Computed values

Within DFT-r2SCAN, an extra Be atom in porous organosilicate glass (SiCOH) with two methyl groups to three Si (charge +2, mean over cells' lowest sites) (remark: the glass is a bond-switching model) is found to have an atoms-in-molecules (AIM) charge on Be of 1.77 e and a total magnetisation of 0.0 μB. A Be-for-C substitution in 4H-SiC (P6_3mc, hexagonal) (4H polytype, charge -2, on the C site with 4 Si at 1.89 Å, atom: Be with 4 Si at 1.95 Å, part of the defect) was studied in DFT-r2SCAN (remark: metastable, as the same atoms form a lower defect), where its net Bader charge on Be in the ground state equals 1.30 e. A Be-for-Zr substitution in ZrSi2 (Cmcm, orthorhombic) was studied in DFT-r2SCAN, where its partial charge on beryllium from Bader analysis equals 1.53 e, its Be site moment, m(Be) equals 0 μB, its relaxation volume equals -2.8 Å3 and its d_min(Be-Si) equals 2.27 angstrom.